gallium arsenide GaAs, +3% uniaxial strain parallel to [110] / PBE+D3(BJ) / energy relative to the unstrained cell 6.607 meV/atom / uniaxial stress, positive in tension 3.033 GPa
tetragonal ThGeSe [I4/mmm, no. 139], +1.2% uniaxial strain parallel to [100] / PET-OMat-S (machine-learned potential) / energy relative to the unstrained cell 1.469 meV/atom / uniaxial stress, positive in tension 1.608 GPa
rhombohedral Si2GeSn [R3m, no. 160], uniaxially strained by +1% along [0001], zero transverse strain / GFN1-xTB (tight binding) / energy relative to the unstrained cell 1.014 meV/atom / uniaxial stress, positive in tension 1.319 GPa
hexagonal tungsten molybdenum nitride W5Mo2N7 [P-6m2, no. 187], +3% [0001]/[11-20] shear strain / SevenNet-0 (machine-learned potential) / energy relative to the unstrained cell 0.865 meV/atom / shear stress 1.065 GPa
monoclinic tungsten molybdenum nitride WMo3N2 [C2/m, no. 12], +2% equibiaxial strain in (010), other strain components zero / SevenNet-l3i5 (machine-learned potential) / energy relative to the unstrained cell 15.12 meV/atom / mean in-plane stress, positive in tension 9.082 GPa
orthorhombic molybdenum tungsten oxide MoWO6 [Amm2, no. 38], biaxially strained by +1.6% in the (001) plane / DFT-PBEsol / energy relative to the unstrained cell 6.385 meV/atom / mean in-plane stress, positive in tension 4.553 GPa
monoclinic In3Se2S [Cm, no. 8], biaxially strained by +2% in the (100) plane / DFT (LDA) / energy relative to the unstrained cell 3.944 meV/atom / mean in-plane stress, positive in tension 1.093 GPa
vacancy-ordered double perovskite Cs2TiCl6, +1.5% [110]/[001] shear strain / PET-OMat-S+D3(BJ) (machine-learned potential) / energy relative to the unstrained cell 0.147 meV/atom / shear stress 0.105 GPa
monoclinic RuNiGeSi [Pm, no. 6], -3% equibiaxial strain in (001), other strain components zero / MACE-MPA-0 (machine-learned potential) / energy relative to the unstrained cell 30.56 meV/atom / mean in-plane stress, positive in tension -12.91 GPa
m-ZrO2, biaxially strained by -1.6% in the (100) plane / DFT-PBE / energy relative to the unstrained cell 7.704 meV/atom / mean in-plane stress, positive in tension -6.200 GPa
orthorhombic iron nickel boride FeNiB2 [Pmc2_1, no. 26], biaxially strained by +2.25% in the (001) plane / PET-MAD-S 1.6 (machine-learned potential) / energy relative to the unstrained cell 11.10 meV/atom / mean in-plane stress, positive in tension 9.895 GPa
tetragonal CoNi intermetallic [P4/mmm, no. 123], biaxially strained by +0.75% in the (001) plane / EAM (force field) / energy relative to the unstrained cell 1.132 meV/atom / mean in-plane stress, positive in tension 2.108 GPa
monoclinic Ni2PI [Cm, no. 8], biaxially strained by +2.4% in the (001) plane / PET-MAD-S 1.6 (machine-learned potential) / energy relative to the unstrained cell 12.87 meV/atom / mean in-plane stress, positive in tension 4.838 GPa
monoclinic TiNbAl6 intermetallic [C2/m, no. 12], biaxially strained by -2.4% in the (100) plane / PET-MAD-S 1.6 (machine-learned potential) / energy relative to the unstrained cell 15.58 meV/atom / mean in-plane stress, positive in tension -7.034 GPa
SiGe [Ama2], -1% uniaxial strain along [010] / DFT-PBE / energy relative to the unstrained cell 0.673 meV/atom / uniaxial stress, positive in tension -0.969 GPa
cubic perovskite LaAlO3, uniaxially strained by +3% along [001], zero transverse strain / PET-OMat-S (machine-learned potential) / energy relative to the unstrained cell 9.239 meV/atom / uniaxial stress, positive in tension 8.563 GPa
Al2AsSb [R3m], -1.6% biaxial strain in the (0001) plane / DFT-r2SCAN (remark: doubtful: it includes the strain energy of another functional's geometry) / energy relative to the unstrained cell -0.561 meV/atom
monoclinic indium gallium nitride InGaN2 [Cm, no. 8], uniaxially strained by +3% along [001], zero transverse strain / PET-OMat-S (machine-learned potential) / energy relative to the unstrained cell 9.887 meV/atom / uniaxial stress, positive in tension 7.537 GPa
tetragonal barium zirconium titanium oxide Ba2ZrTiO6 [P4/mmm, no. 123], +2% uniaxial strain parallel to [110] / WC / energy relative to the unstrained cell 4.397 meV/atom / uniaxial stress, positive in tension 5.097 GPa
trigonal BaCd2CSe [P3m1, no. 156], biaxially strained by -1% in the (0001) plane / PET-MAD-S 1.6+D3(BJ) (machine-learned potential) / energy relative to the unstrained cell 1.378 meV/atom / mean in-plane stress, positive in tension -0.958 GPa
orthorhombic CoCu3Al3 intermetallic [Imm2, no. 44], biaxially strained by +1.5% in the (100) plane / MACE-MPA-0 (machine-learned potential) / energy relative to the unstrained cell 3.406 meV/atom / mean in-plane stress, positive in tension 2.839 GPa
orthorhombic FeNi7 intermetallic [Cmmm, no. 65], +2.4% uniaxial strain parallel to [001] / PET-OMat-S (machine-learned potential) / energy relative to the unstrained cell 4.412 meV/atom / uniaxial stress, positive in tension 5.139 GPa
B20 CoSi [P2_13, no. 198], biaxially strained by +3.6% in the (001) plane / DFT-PBE / energy relative to the unstrained cell 30.90 meV/atom / mean in-plane stress, positive in tension 11.89 GPa
monoclinic NiAl2 intermetallic [C2/m, no. 12], -2.25% equibiaxial strain in (001), other strain components zero / PET-OMat-S (machine-learned potential) / energy relative to the unstrained cell 12.35 meV/atom / mean in-plane stress, positive in tension -6.953 GPa